Calculated properties

1. Nb8 Si1 [I4/mmm, no. 139]: mBEEF density of states N(E) averaged over approximately E_F ± 0.2 eV 0.900 states/eV per atom
2. Co2 Fe1 Pb1 [Fm-3m, no. 225]: HISS wavenumber of the lowest-lying optical phonon at the Brillouin zone centre (negative if imaginary) 106.1 cm^-1
3. FeCo3Pd [P1], P1 order: r²SCAN (remark: doubtful: it includes the strain energy of another functional's geometry) relative energy vs. Cm ordering -14.41 meV per atom
4. La2 Mg1 O4 [Cmce, no. 64]: SCAN formation enthalpy -3.56 eV/atom
5. Fe3 Mn1 Ni1 Pd3 [Pmm2, no. 25], biaxial ε_∥ = +0.8%, (001) plane: PBEsol spin polarization around the Fermi energy -54.42 %, maximum atom-resolved spin moment 3.436 μ_B, elastic strain energy 1.895 meV per atom, mean in-plane stress σ_∥ (positive = tensile) 2.926 GPa
6. Cr2Al9 [P21/c]: SevenNet-0 (machine-learned potential) (remark: without LO-TO splitting) maximum zone-center phonon frequency (no LO-TO splitting) 370 cm^-1
7. GeC [P3m1]: PBEsol calculated smallest direct gap 3.193 eV
8. C28H16N2 [C2/c], +2.4% shear strain between [010] and [001]: mTASK calculated smallest direct gap 1.956 eV
9. Ca2Au2AsSb [P3m1]: HSE06 calculated electronic band gap 0.00 eV
10. Br1 H3 Pb2 [P-3m1, no. 164]: v2-sregTM optical reflectivity at a wavelength of 589 nm 39.74 %, refractive index n (λ = 589 nm) 4.219, optical extinction coefficient at a wavelength of 589 nm 0.876, refractive index n (λ = 193 nm) 1.047, optical extinction coefficient at a wavelength of 193 nm 2.058
11. Mo2 N1 O5 Sr2 [P4/mmm, no. 123]: HSE06 density of states N(E) averaged over approximately E_F ± 0.2 eV 0.188 states/eV per atom
12. americium dioxide [Fm-3m, no. 225], biaxial ε_∥ = +1.5%, (001) plane: PBEsol (remark: doubtful) calculated electronic band gap 0.00 eV